formula & space group & case & method & remark & result & experiment \\
\hline
In$_5$PAs$_2$Sb$_2$ & Imm2, #44 & - & HISS+SOC & - & theoretical band gap 0.4 eV & - \\
Pd14InSb & P4/mmm & neutral In-on-Pd antisite (site 4 of 5), 32-atom cell, from the pure elements & PBEsol & - & defect formation energy -1.8 eV & - \\
NbW$_2$Se$_6$ & Cm, #8 & - & HSE06+D3(BJ) & - & density of states within about 0.4 eV of the Fermi level 0.281 states/eV per atom & - \\
Sc4Si3 & I-43d & neutral Si vacancy, 28-atom cell, Si-rich & HSE06 & doubtful: it includes the strain energy of another functional's geometry & defect formation energy 2.8 eV & - \\
ordered Hf$_{0.8}$Ti$_{0.2}$Se$_2$ & P$\bar{3}$m1, #164 & neutral V$_{\mathrm{Se}}$ (site 1 of 5), 45-atom cell, chemical potentials of the pure elements & r2SCAN+D3(BJ) & - & defect formation energy 4.1 eV & - \\
PtTe & R$\bar{3}$m, #166 & Sn$_{\mathrm{Te}}$, on 1 of 14 sublattice sites & rev-vdW-DF2 & doubtful: it includes the strain energy of another functional's geometry & substitution energy 0.2 eV & - \\
Sr$_2$Bi$_2$O$_2$Te$_3$ & C2/m, #12 & (0 1 0) face, film 6.4 angstroms in thickness & PBEsol & - & surface energy 0.7 J/m² & - \\
Pt$_2$AsN$_3$ & P2$_1$, #4 & - & PBEsol & - & density of states within about 0.4 eV of the Fermi level 0.174 states/eV per atom & - \\
ZrTiCu & P4/nmm, #129 & (1 0 0) face, film 4.6 angstroms in thickness & r2SCAN+rVV10 & - & surface energy 2.3 J/m² & - \\
TaFeB$_4$ & P6/mmm, #191 & (11$\bar{2}$0) face, film 4.6 angstroms in thickness & HSE06 & - & spin polarisation near the Fermi level -2.51 %; largest spin moment on one atom 2.647 μB & - \\
Pd$_3$AuBi$_6$Sb$_2$ & R$\bar{3}$, #148 & Ag$_{\mathrm{Au}}$, on 1 of 4 sublattice sites & r2SCAN & - & lattice constant a 9.443 Å; lattice constant c 12.03 Å; mean distance from the doped site to its 6 nearest neighbours 2.871 Å; change in volume per atom 0.053 % & - \\
MnRh2Al & Fm-3m & - & HSE06 & - & net moment 1.2 μB per atom & - \\
CuAgAl$_2$S$_3$Te & P1, #1 & - & PET-MAD-S 1.6 (machine-learned potential) & - & shear modulus (Hill average) 24.92 GPa; Young's modulus (Hill average) 66.08 GPa; highest zone-centre vibration of the computed cell 420.5 cm⁻¹; energy of mixing from Cu2Al2S3Te and Ag2Al2S3Te in the C2 structure 10.29 meV/atom; Poisson's ratio (Hill average) 0.326; longitudinal speed of sound in a polycrystal 4.747 km/s & - \\
SrCuS$_2$ & Cmcm, #63 & (0 0 1) face, film 9.0 angstroms in thickness & HSE06 & - & theoretical smallest direct gap 1.548 eV & - \\
HgFeC$_4$N$_4$S$_4$ & I$\bar{4}$, #82 & neutral H$_{\mathrm{i}}$, 28-atom supercell & PBEsol & - & largest shift of a host atom 0.610 Å & - \\
Ag$_3$SbF$_{12}$ & P$\bar{1}$, #2 & Cl$_{\mathrm{F}}$ (site 2 of 6), on 1 of 24 sublattice sites & PBEsol & - & substitution energy 1.0 eV & - \\
In$_3$Al$_4$P$_6$As & Cm, #8 & neutral V$_{\mathrm{In}}$ (site 3 of 3), 42-atom cell, chemical potentials of the pure elements & r2SCAN+D4 & doubtful & defect formation energy 4.6 eV & - \\
Y$_2$PdAg & Fm$\bar{3}$m, #225 & - & HSE06 & - & density of states within about 0.4 eV of the Fermi level 0.566 states/eV per atom & - \\
Cs$_3$AgAuI & C2/c, #15 & - & HSE06 & - & density 4.005 g/cm³; mean distance to the nearest neighbour 3.813 Å; lattice constant a 9.435 Å; lattice constant b 16.42 Å; lattice constant c 9.426 Å; β of the conventional cell 109.4 ° & - \\
Sc$_2$ZrN$_3$ & Immm, #71 & (0 0 1) face, film 4.8 angstroms in thickness & PBEsol & - & theoretical band gap 0.0 eV & - \\
AgGa$_2$AsSe$_2$ & I$\bar{4}$m2, #119 & (1 0 0) face, film 4.0 angstroms in thickness & HSE06 & - & theoretical band gap 1.0 eV & - \\
La$_8$P$_3$NS$_3$ & R$\bar{3}$m, #166 & Se$_{\mathrm{P}}$, on 1 of 6 sublattice sites & r2SCAN+SOC & - & density of states within about 0.4 eV of the Fermi level 0.603 states/eV per atom & - \\
scheelite-type lithium lutetium fluoride & - & (0 0 1) face, film 10.5 angstroms in thickness & r2SCAN+SOC & - & theoretical band gap 6.7 eV & bulk LiLuF4 (scheelite, I41/a): band gap = 11.0 eV \\
scandium(III) sulfide (Sc$_2$S$_3$) & - & free-standing 2D crystal & LDA & - & electron affinity 5.2 eV & - \\
Mg4In3 & P63/m & (0001) surface, 13.2 Å film & HSE06 & doubtful & density of states within about 0.2 eV of the Fermi level 0.273 states/eV per atom & - \\
CdHg$_2$Zn$_3$S$_6$ & P3m1, #156 & Ga$_{\mathrm{Zn}}$ (site 1 of 3), on 1 of 12 sublattice sites & PBEsol & - & substitution energy 0.8 eV & - \\
PdPtGe & P6$_3$mc, #186 & neutral V$_{\mathrm{Pd}}$, 36-atom supercell & PBEsol & - & density of states within about 0.4 eV of the Fermi level 0.355 states/eV per atom & - \\
Ta2AlC MAX phase & P63/mmc & Li substituting for Ta, 1 in 16 & PBEsol & - & density of states within about 0.4 eV of the Fermi level 0.303 states/eV per atom & - \\
Ag$_5$Sn$_2$ & P$\bar{1}$, #2 & Au$_{\mathrm{Ag}}$ (next to 8 Ag and 4 Sn), on 1 of 20 sublattice sites & HSE06 & - & substitution energy -0.1 eV & - \\
GaAlPSb & P$\bar{4}$m2, #115 & neutral P$_{\mathrm{Ga}}$, 32-atom supercell & HSE06 & doubtful & net spin moment of the cell 0.252 μB; largest spin moment on one atom 0.045 μB & - \\
ZnHg$_2$SSe$_2$ & Cmc2$_1$, #36 & - & N12 & doubtful: so small a gap may close between the k-points & theoretical band gap 0.0 eV & - \\
CaSc$_2$Zr$_3$N$_6$ & P$\bar{1}$, #2 & neutral H$_{\mathrm{i}}$, 36-atom supercell & HISS & - & density of states within about 0.4 eV of the Fermi level 0.146 states/eV per atom & - \\